DFT results

gaseous CBrI3, name: bromotriiodomethane; ωB97M-V//ωB97X-D3(BJ); I 5p character of the excess-electron orbital in the relaxed anion: 55 %; C 2s character of the excess-electron orbital in the relaxed anion: 18 %; C 2p character of the excess-electron orbital in the relaxed anion: 16 %; Br 4p character of the excess-electron orbital in the relaxed anion: 6 %; root-mean-square radius of the excess electron's orbital at the optimized anion geometry: 2.4 Å
gaseous SnBrI3, name: bromotriiodotin; ωB97M-V//ωB97X-D3(BJ); I 5p character of the excess-electron orbital in the relaxed anion: 56 %; Sn 5s character of the excess-electron orbital in the relaxed anion: 32 %; Br 4p character of the excess-electron orbital in the relaxed anion: 6 %; root-mean-square radius of the excess electron's orbital at the optimized anion geometry: 2.9 Å
gaseous CF3CH2I, name: 1,1,1-trifluoro-2-iodoethane; ωB97M-V//ωB97X-D3(BJ); I 5p character of the excess-electron orbital in the relaxed anion: 75 %; C 2p character of the excess-electron orbital in the relaxed anion: 19 %; root-mean-square radius of the excess electron's orbital at the optimized anion geometry: 2.0 Å
gaseous CFCl2I, name: dichlorofluoroiodomethane; ωB97M-V//ωB97X-D3(BJ); I 5p character of the excess-electron orbital in the relaxed anion: 55 %; C 2p character of the excess-electron orbital in the relaxed anion: 16 %; C 2s character of the excess-electron orbital in the relaxed anion: 12 %; Cl 3p character of the excess-electron orbital in the relaxed anion: 10 %; contribution from outside the free atoms' occupied shells to the extra electron's orbital in the optimised anion: 4 %; root-mean-square radius of the excess electron's orbital at the optimized anion geometry: 2.1 Å
gaseous CI3, name: triiodomethyl radical; ωB97M-V//ωB97X-D3(BJ); I 5p character of the excess-electron orbital in the relaxed anion: 44 %; C 2p character of the excess-electron orbital in the relaxed anion: 35 %; C 2s character of the excess-electron orbital in the relaxed anion: 18 %; root-mean-square radius of the excess electron's orbital at the optimized anion geometry: 2.2 Å
gaseous SiOI, name: iodooxosilicon; ωB97M-V//ωB97X-D3(BJ); I 5p character of the excess-electron orbital in the relaxed anion: 47 %; Si 3s character of the excess-electron orbital in the relaxed anion: 19 %; O 2p character of the excess-electron orbital in the relaxed anion: 19 %; Si 3p character of the excess-electron orbital in the relaxed anion: 12 %; root-mean-square radius of the excess electron's orbital at the optimized anion geometry: 2.2 Å
gaseous GaFI2, name: fluorodiiodogallium; ωB97M-V//ωB97X-D3(BJ); I 5p character of the excess-electron orbital in the relaxed anion: 35 %; Ga 4s character of the excess-electron orbital in the relaxed anion: 34 %; Ga 4p character of the excess-electron orbital in the relaxed anion: 19 %; F 2p character of the excess-electron orbital in the relaxed anion: 5 %; contribution from outside the free atoms' occupied shells to the extra electron's orbital in the optimised anion: 7 %; root-mean-square radius of the excess electron's orbital at the optimized anion geometry: 2.3 Å
gaseous GeH2I2, name: diiodogermane; ωB97M-V//ωB97X-D3(BJ); I 5p character of the excess-electron orbital in the relaxed anion: 45 %; Ge 4p character of the excess-electron orbital in the relaxed anion: 29 %; Ge 4s character of the excess-electron orbital in the relaxed anion: 18 %; H 1s character of the excess-electron orbital in the relaxed anion: 4 %; root-mean-square radius of the excess electron's orbital at the optimized anion geometry: 2.6 Å
gaseous SiF2I, name: difluoroiodosilyl radical; ωB97M-V//ωB97X-D3(BJ); I 5p character of the excess-electron orbital in the relaxed anion: 35 %; Si 3s character of the excess-electron orbital in the relaxed anion: 28 %; Si 3p character of the excess-electron orbital in the relaxed anion: 24 %; F 2p character of the excess-electron orbital in the relaxed anion: 9 %; root-mean-square radius of the excess electron's orbital at the optimized anion geometry: 2.2 Å